Formula	Space group	Method	Remark	top zone-centre optical mode [cm-1]
MgGa2SiN4	I-42m	DFT (r2SCAN)	without LO-TO splitting	808